| Compound | Space group | Theory | Remark | Result |
|---|---|---|---|---|
| La3Ga3Cr2O12 | Ia-3d | r2SCAN+U | the crystal is unstable | energy released on reaction with ice 0.34 eV per molecule |
| rhombohedral LaAlO3 | R-3c | r2SCAN | - | energy released on reaction with ice 0.12 eV per molecule; first-step gravimetric water uptake from ice, relative to the starting solid 16.8 % |